silver sodium indium bromide Ag2NaInBr4 (P2/m) by GGA-PBEsol (remark: doubtful) => directional harmonic mean hole mass ⟨1/mh*⟩⁻¹ 0.413 m_0
cesium actinium fluoride CsAcF4 (P4/mmm) by r2SCAN meta-GGA (remark: doubtful) => directional harmonic mean hole mass ⟨1/mh*⟩⁻¹ 3.194 m_0
LiRhSSe (R3m) by N12 => directional harmonic mean hole mass ⟨1/mh*⟩⁻¹ 1.548 m_0
Cs2SnCl5I (I4mm) by r2SCAN+D3(BJ) => directional harmonic mean hole mass ⟨1/mh*⟩⁻¹ 1.088 m_0
BaIn2Te2Se2 (C2) by DFT-LDA => directional harmonic mean hole mass ⟨1/mh*⟩⁻¹ 0.773 m_0, largest normal-mode wavenumber at the simulation cell's Brillouin-zone center 223.3 cm⁻¹
OsHBr6 (C2/m) by mBEEF (remark: doubtful) => directional harmonic mean hole mass ⟨1/mh*⟩⁻¹ 1.383 m_0
Li2ZnSnS4 (I-42m) by vdW-DF-C09 => directional harmonic mean hole mass ⟨1/mh*⟩⁻¹ 0.572 m_0, GH 19.02 GPa, E_VRH 50.29 GPa, elastic constant C11 65.92 GPa, elastic constant C12 48.57 GPa
ordered Mg0.4Zn0.6O (R3m) by DFT-LDA => directional harmonic mean hole mass ⟨1/mh*⟩⁻¹ 0.766 m_0
KAlF2Cl2 (P4/mmm) by PBEsol+U => directional harmonic mean hole mass ⟨1/mh*⟩⁻¹ 1.401 m_0
Al2NP (P-4m2) by r2SCAN meta-GGA => directional harmonic mean hole mass ⟨1/mh*⟩⁻¹ 0.486 m_0
Zn3Sc2O6 (R3m) by r2SCAN+rVV10 => directional harmonic mean hole mass ⟨1/mh*⟩⁻¹ 1.147 m_0
TlGaSSe (R3m) by r2SCAN+D4 => directional harmonic mean hole mass ⟨1/mh*⟩⁻¹ 0.276 m_0
K4BaSnSe2Te2 (Pm) by r2SCAN+rVV10+SOC (remark: doubtful) => directional harmonic mean hole mass ⟨1/mh*⟩⁻¹ 3.275 m_0
Al7P4Sb3 (R3) by BEEF-vdW => directional harmonic mean hole mass ⟨1/mh*⟩⁻¹ 0.317 m_0
RbBrF2 (R-3m) by LDA (VWN) => directional harmonic mean hole mass ⟨1/mh*⟩⁻¹ 2.686 m_0
Al5NPAs3 (Cm) by DFT-LDA => directional harmonic mean hole mass ⟨1/mh*⟩⁻¹ 0.423 m_0
Bi4P2S3 (P-3m1) by DFT-LDA (remark: doubtful) => directional harmonic mean hole mass ⟨1/mh*⟩⁻¹ 0.268 m_0
niobium tungsten oxide Nb2WO8 (Cm) by r2SCAN meta-GGA (remark: doubtful: two programs disagree under PBEsol) => directional harmonic mean hole mass ⟨1/mh*⟩⁻¹ 2.043 m_0
Rb2AuH5 (I4mm) by r2SCAN meta-GGA (remark: doubtful) => directional harmonic mean hole mass ⟨1/mh*⟩⁻¹ 2.499 m_0
Rb-Ca-Mg-Bi compound Rb2CaMgBi2 (P-4m2) by GGA-PBEsol => directional harmonic mean hole mass ⟨1/mh*⟩⁻¹ 0.682 m_0, GH 10.78 GPa, E_VRH 27.16 GPa, elastic constant C11 39.60 GPa, elastic constant C12 8.35 GPa
titanium tin sulfide TiSn2S6 (C2/m) by HSE06+D3(BJ) => directional harmonic mean hole mass ⟨1/mh*⟩⁻¹ 0.522 m_0, GH 28.10 GPa, E_VRH 69.51 GPa, Poisson's ratio (Voigt–Reuss–Hill average) 0.237
TiSiC2 (R3m) by WC => directional harmonic mean hole mass ⟨1/mh*⟩⁻¹ 1.380 m_0
lithium gallium disulfide (P-4m2) by PBEsol+D3(BJ) (remark: doubtful) => directional harmonic mean hole mass ⟨1/mh*⟩⁻¹ 0.625 m_0
SrBeAsH (P3m1) by GLLB-SC => directional harmonic mean hole mass ⟨1/mh*⟩⁻¹ 0.900 m_0